- NiPd₂Cd₄ (space group I4/mmm, no. 139): r2SCAN meta-GGA (remark: doubtful: the cell and its end members may not have kept one structure) E_mix (ref. Pd₃Cd₄ and Ni₃Cd₄, both Immm) 8.619 meV/atom